Computed values

Crystal & System & Theory & Remark & Nuclear quadrupole coupling constant C_Q of ¹⁷O [MHz] \\
\hline
In-Ga-O in the amorphous phase (In:Ga at. ratio 1:5) & O atom (bonded to 2 In and 1 Ga; to 2 In and 2 Ga without the defect; 2.73 Å from the defect) at interstitial H (charge -1; as a hydroxyl; nearest metals Ga at 2.4 Å, Ga at 2.4 Å, In at 2.5 Å, In at 2.6 Å and Ga at 3.0 Å) & LAK on r²SCAN geometries & such values missed their lab check; a learned potential made the glass; metals trap two of the electrons, and in HSE06 such forms are almost never as stable as charge +1 & 4.47 \\